First-principles data

Within r²SCAN, a (051)-oriented Cu₂SiO₃ surface in Imm2, orthorhombic (CuO-terminated, with half a layer of O and Si beneath and, on the other side, terminated by half a layer of O, with Cu beneath) is found to have an average surface formation energy of 1.09 J m⁻² and an azimuthally averaged mean surface stress (tensile > 0) of 0.6 N/m.